Simulation summary

sX-LDA gives MoSe6W2 (space group P-6m2) (under biaxial strain of -1.5% in the (0001) plane) a calculated bandgap of 1.30 eV.